Computed values

Formula, Case, Theory, Remark, Result
(2×1) Si(100) with one chlorine atom chemisorbed on each atom of the surface dimers, "etch step (*Si)2SiCl2 + H2O(g) → (*Si)SiCl2(OH) + *SiH (H2O breaking the Si-Si back bond; once the site has reacted with 1 Cl2), 1.18 nm² cell", r²SCAN+rVV10, includes the strain of a crowded layer, Si-O distance at the transition state (a bond that the reaction forms) 1.83 Å; Si-H distance at the transition state (a bond that the reaction forms) 2.89 Å; oxygen–hydrogen separation in the transition state for the bond that breaks 1.00 Å; scissile Si–Si bond length in the transition-state geometry 3.20 Å
gas-phase ion-pair formation e⁻ + SnF4(OMe2) → SnF4⁻ + Me2O⁺ + e⁻, -, r²SCAN-D4//ωB97X-D3(BJ), not checked against measurements, thermochemical threshold at 0 K 7.86 eV
Ruddlesden–Popper (RP) compound Ca2SnO4, "stress-free, space group Pbca, the ideal Ruddlesden-Popper cell's axes a ≤ b", r²SCAN+rVV10, not checked against measurements, mean octahedron–anion–octahedron bond angle 146.9 degrees; maximum lattice angle deviation from 90° 1.7 degrees
vitreous Si2N2O, "reaction Si-O + HCl → Si-Cl + H-O of one molecule with one Si-O bond, at one 1.6 Å bond picked as typical, with the attacked Si bonded to 3 O and 1 N, and the leaving O to 2 Si at an angle of 145° to the bond", r²SCAN on r²SCAN+rVV10 geometries, "barely checked against measurements; a learned potential made the glass; other bonds change too; probably about 0.2 eV too low, to judge by coupled cluster on molecules; the attacked bond doesn't fully break", transition-state energy relative to the gas-phase molecule and pristine glass 3.61 eV; Ea (from the molecule's lowest state next to the bond) 1.24 eV